Simulation summary

[LDA+SOC] Co3Ni2Y in P6/mmm, no. 191, spins parallel: net spin moment = 0.74 μ_B/atom
[WC] Bi2MnO6 in P-31m, no. 162: net spin moment = 0.31 μ_B/atom
[PBEsol+SOC] Mn3Pt in Pm-3m, no. 221 (remark: not the ground state): net spin moment = 0.42 μ_B/atom
[DFT (r2SCAN)] CeGaO3 in R-3c: net spin moment = 0.20 μ_B/atom
[MS-PBEl] Cd2NiO3 in P-3m1, no. 164, spins up-up-down-down: net spin moment = 0.00 μ_B/atom
[DFT-LDA] plutonium dodecaboride (PuB12) in Fm-3m, no. 225, +2% uniaxial strain along [001]: net spin moment = 0.32 μ_B/atom
[WC] Fe5Mn4Zr in P4/mmm, no. 123, at 6 GPa: net spin moment = 1.37 μ_B/atom
[HSEsol] AgCu2Ni3 in P-3m1, no. 164, on the lattice of CoNi3Cu2: net spin moment = 0.41 μ_B/atom
[MGGAC] Co2O6ScTa in R3, no. 146: net spin moment = 0.02 μ_B/atom
[hybrid DFT (HSE06)] DyOF in R-3m: net spin moment = 1.67 μ_B/atom
[DFT-LDA] manganese sulfide (MnS) in R-3m, no. 166, on the lattice of MnSe: net spin moment = 0.00 μ_B/atom
[rMS-RPBEl] CsMnO4Rb2 in I-42m, no. 121, at 1 GPa: net spin moment = 0.25 μ_B/atom
[BEEF-vdW] Al4MnPd2 in R-3m, no. 166: net spin moment = 0.26 μ_B/atom
[PBEsol+SOC] K2NiF4-type La2NiO4: net spin moment = 0.00 μ_B/atom
[OFR2] Co7Sn in Fm-3m, no. 225: net spin moment = 1.30 μ_B/atom
[DFT (r2SCAN)] cesium tetrabromomanganate(II) (Cs2MnBr4) in I4/mmm, no. 139, on the lattice of Cs2MnCl4: net spin moment = 0.71 μ_B/atom
[DFT (PBEsol)] MnMoF6 in P63/mmc: net spin moment = 0.84 μ_B/atom
[DFT (r2SCAN)] CuF6La in R-3m, no. 166: net spin moment = 0.25 μ_B/atom
[MS-B86bl] MgMnSe2 in P4/mmm (remark: not the ground state): net spin moment = 1.25 μ_B/atom
[hybrid DFT (HSE06)] N4NbTiV2 in P4/mmm, no. 123, on the lattice of ZrNbV2N4: net spin moment = 0.41 μ_B/atom
[MS1] Cs2F5Fe in P4/mmm, no. 123: net spin moment = 0.00 μ_B/atom
[PBEsol+SOC] Fe7Mn in Fm-3m, no. 225: net spin moment = 2.70 μ_B/atom
[DFT (PBEsol)] Te4V5 in I4/m, no. 87, +0.75% shear strain between [001] and [110]: net spin moment = 0.05 μ_B/atom
[rVV10] GdH2I4La in C2/m, no. 12: net spin moment = 0.88 μ_B/atom